cadmium thioaluminate (CdAl2S4) (P-42m) was studied in N12, where its formation enthalpy equals -0.84 eV per atom.

Within PET-OMAD-S (machine-learned potential), CdRh5 (P4/mmm) is found to have a formation enthalpy of 0.01 eV per atom.

Within rVV10, AuGaTe2 (P1) is found to have a formation enthalpy of -0.10 eV per atom.

Within DFT (r2SCAN), MgSb2Si (Pna21) is found to have a formation enthalpy of -0.11 eV per atom.

CaCuNP (P4/nmm) was studied in DFT (r2SCAN), where its formation enthalpy equals -0.86 eV per atom.

Within hybrid DFT (HSE06), Hf4C3N (P4/mmm) (remark: doubtful: it includes the strain energy of another functional's geometry) is found to have a formation enthalpy of -1.30 eV per atom.

Pt4S2Se5Te (P3m1) was studied in optB88-vdW (remark: doubtful: it includes the strain energy of another functional's geometry), where its formation enthalpy equals -0.35 eV per atom.

Within DFT (PBEsol), ScZrIn (P63/mmc) is found to have a formation enthalpy of -0.36 eV per atom.